Computed values

MgZn7S4Se4 (space group P3m1)
functional: PET-OMat-S (machine-learned potential)
Hill-averaged shear modulus GH: 27.04 GPa
VRH Young's modulus: 70.55 GPa
elastic modulus C11: 99.18 GPa
elastic modulus C12: 45.20 GPa
elastic modulus C13: 34.47 GPa
elastic modulus C33: 114.8 GPa

Cd5Be2STe6 (space group Cm)
functional: PET-OMat-S+D3(BJ) (machine-learned potential)
Hill-averaged shear modulus GH: 16.82 GPa
VRH Young's modulus: 45.06 GPa
Voigt-Reuss-Hill Poisson ratio ν_VRH: 0.339
longitudinal wave velocity of the polycrystalline aggregate: 3.499 km/s
shear sound speed (polycrystalline): 1.727 km/s
Debye temperature (elastic): 187.9 K

Y2TiFe3Ge4 (space group C222)
functional: MACE-MPA-0 (machine-learned potential)
Hill-averaged shear modulus GH: 41.84 GPa
VRH Young's modulus: 106.5 GPa
Voigt-Reuss-Hill Poisson ratio ν_VRH: 0.272
longitudinal wave velocity of the polycrystalline aggregate: 4.447 km/s
shear sound speed (polycrystalline): 2.487 km/s
Debye temperature (elastic): 321.9 K

CoNiAl2 (space group Pmma)
functional: PET-OMat-S (machine-learned potential)
Hill-averaged shear modulus GH: 48.52 GPa
VRH Young's modulus: 132.5 GPa
Voigt-Reuss-Hill Poisson ratio ν_VRH: 0.366
longitudinal wave velocity of the polycrystalline aggregate: 6.170 km/s
shear sound speed (polycrystalline): 2.839 km/s
Debye temperature (elastic): 417.9 K

Pt2AgS4 (space group P2/m)
functional: MACE-MPA-0 (machine-learned potential)
Hill-averaged shear modulus GH: 26.95 GPa
VRH Young's modulus: 73.02 GPa
Voigt-Reuss-Hill Poisson ratio ν_VRH: 0.355
longitudinal wave velocity of the polycrystalline aggregate: 3.998 km/s
shear sound speed (polycrystalline): 1.896 km/s
Debye temperature (elastic): 234.7 K

MoWAl2Co4 (space group Amm2)
functional: MACE-MPA-0 (machine-learned potential)
Hill-averaged shear modulus GH: 64.29 GPa
VRH Young's modulus: 173.0 GPa
Voigt-Reuss-Hill Poisson ratio ν_VRH: 0.345
longitudinal wave velocity of the polycrystalline aggregate: 5.367 km/s
shear sound speed (polycrystalline): 2.608 km/s
Debye temperature (elastic): 375.9 K

KBaAs (space group F-43m)
functional: SOGGA
Hill-averaged shear modulus GH: 11.28 GPa
VRH Young's modulus: 29.32 GPa
elastic modulus C11: 45.28 GPa
elastic modulus C12: 13.99 GPa
elastic modulus C44: 9.03 GPa

La2O3 (space group P-3m1), lattice fixed to that of Pu2O3
functional: PET-OMat-S (machine-learned potential)
Hill-averaged shear modulus GH: 59.28 GPa
VRH Young's modulus: 161.2 GPa
elastic modulus C11: 309.6 GPa
elastic modulus C12: 213.0 GPa
elastic modulus C13: 149.6 GPa
elastic modulus C33: 190.9 GPa